Calculated properties

When a (100)-oriented CaBe2Ge2-type Pd2Sb2Sr surface (11.6-Å-thick slab) is calculated with MS-B86bl, the N(E) within ~0.2 eV of EF is 0.479 states/eV per atom. When the (010) surface of BaCu2Al (Pmmn) (6.9 Å film) is calculated with vdW-DF2 (remark: doubtful), the N(E) within ~0.2 eV of EF is 0.772 states/eV per atom. We ran HSE06+D3(BJ) on a two-dimensional structure of Hf2SSe5Ta (No. 8) (1L) and found that its N(E) within ~0.2 eV of EF is 0.260 states/eV per atom. We ran r²SCAN on a (010)-oriented AuCa4N2Sn surface (No. 38) (8.7-Å-thick slab) and found that its N(E) within ~0.2 eV of EF is 0.454 states/eV per atom. When a (101)-oriented Mg2PdSn2 surface (No. 141) (9.1-Å-thick slab) is calculated with r²SCAN, the N(E) within ~0.2 eV of EF is 0.194 states/eV per atom. When a (110)-oriented Cu2RuSc8 surface (No. 12) (4.5-Å-thick slab) is calculated with r2SCAN+SOC, the N(E) within ~0.2 eV of EF is 1.214 states/eV per atom. When a two-dimensional structure of SSe3SnTi (No. 8) (number of layers: 2) is calculated with rVV10, the N(E) within ~0.2 eV of EF is 0.254 states/eV per atom. We ran r2SCAN+SOC on a (101)-oriented KP2Rh2 surface (No. 139) (3.7-Å-thick slab) and found that its N(E) within ~0.2 eV of EF is 0.886 states/eV per atom. When a (001)-oriented Au8Pt surface (No. 139) (8.1-Å-thick slab) is calculated with PBEsol, the N(E) within ~0.2 eV of EF is 0.300 states/eV per atom. When a (10-11)-oriented Au2Sn3 surface (No. 167) (8.8-Å-thick slab) is calculated with HSEsol+SOC, the N(E) within ~0.2 eV of EF is 0.343 states/eV per atom. When Ca3Sn (No. 194) is calculated with PBEsol, the N(E) within ~0.2 eV of EF is 0.332 states/eV per atom. When Ge2Ti2V (No. 127) is calculated with PBEsol, the N(E) within ~0.2 eV of EF is 0.573 states/eV per atom. We ran GAM on a (110)-oriented Ge3Si3VW2 surface (No. 107) (4.6-Å-thick slab) and found that its N(E) within ~0.2 eV of EF is 0.614 states/eV per atom. When a (10-10)-oriented surface of pentacopper silicide (Cu5Si) (No. 189) (7.6-Å-thick slab) is calculated with LDA (remark: doubtful), the N(E) within ~0.2 eV of EF is 0.381 states/eV per atom. We ran HSE06 on a (100)-oriented AuGaMg2Sr surface (No. 107) (4.4-Å-thick slab) and found that its N(E) within ~0.2 eV of EF is 0.552 states/eV per atom. When a (001)-oriented film of OTi3Zn2 (thickness t ≈ 8 Å (ordered-cell indices)) is calculated with HSE06, the N(E) within ~0.2 eV of EF is 0.434 states/eV per atom.